Calculated properties

## Cu2O (Pn-3m), Zn on Cu's site next to Zn on Cu's site
HSE06 results
net spin moment (charge +2): 0 μB
net spin moment (charge +1): 1 μB
net spin moment (charge 0): 0 μB

## MgCdTe2 (P-4m2), (100) surface, ending in half a plane of CdTe over MgTe, from the bulk band edges
r2SCAN+rVV10 results
ionization energy: 5.92 eV

## AlGeSc (Cmcm), (001)-oriented surface, outermost layer Al, subsurface ScGe
r²SCAN results
work function: 4.27 eV

## Sr3Al2P4 (C2/c), P on Al's site
HSE06 results
transition level above valence band (+2/0): 0.81 eV
transition level below conduction band (+2/0): 1.17 eV
transition level above valence band (0/-2): 1.64 eV
transition level below conduction band (0/-2): 0.34 eV

## alpha-Al2O3 (R-3c), Ga_Al-Ti_Al
HSE06 results
binding energy (positive if they attract) (Fermi level at the valence band's top): -0.12 eV
binding energy (positive if they attract) (Fermi level at mid-gap): 0.05 eV
binding energy (positive if they attract) (between neutral defects): 0.04 eV

## MgS2O7 (P-1), Mg vacancy, site 1a at 0 0 0
r2SCAN with HSE06 band edges results
remark: further charges may be stable
emission width at 300 K (electron capture at charge -1): 0.99 eV

## NbxGd1−xB2 (x = 0.25) (P6/mmm), chemically disordered alloy
r²SCAN results
mean nearest neighbour distances (Nb–B): 2.61 Å
mean nearest neighbour distances (Gd–B): 2.68 Å

## Dy2O3 (Ia-3), (201)-oriented surface, outermost layer O, subsurface Dy, DyO2, 2 O and O
r²SCAN results
remark: 4f levels left out
filled surface states above valence top: 1.08 eV
empty surface states below conduction bottom: 0.68 eV
tensile surface stress averaged over directions: -0.6 N/m

## MnS4ScZn (Imma), (101)-oriented surface, outermost layer half a plane of Sc, subsurface Zn
r²SCAN results
surface energy: 0.79 J/m²

## 4H-CSi (P6_3mc), O_C-F_i
HSE06 results
transition level above valence band (+1/0): 2.87 eV
transition level below conduction band (+1/0): 0.27 eV

## HMgN (P6/m), (11-20)-oriented surface, outermost layer 2 H, subsurface HMgN, from the bulk band edges
r²SCAN results
electron affinity: 2.16 eV

## AsTe (Fm-3m), As and Te on each other's sites, charge: 0
r2SCAN+rVV10 results
energy to exchange two nearby atoms: 0.15 eV

## FO4PV (C2/c), (111)-oriented surface, outermost layer O (out of OF), subsurface PO, from the bulk band edges
HSE06 results
electron affinity: 5.83 eV

## Mn0.75Fe0.25SiO3 (P21/c), random alloy
r2SCAN+U results
mean sizes of spin moments in atomic spheres (Mn): 4.18 μB
mean sizes of spin moments in atomic spheres (Fe): 3.42 μB

## GeInS3 (P-31m)
r2SCAN+rVV10 results
nearest neighbours (Ge–S): 2.22 Å
nearest neighbours (In–S): 2.67 Å

## LiNbO2 (P6_3/mmc), V_Li defect
r2SCAN with HSE06 band edges results
transition level above valence band (0/-1): 0.04 eV
transition level below conduction band (0/-1): 2.36 eV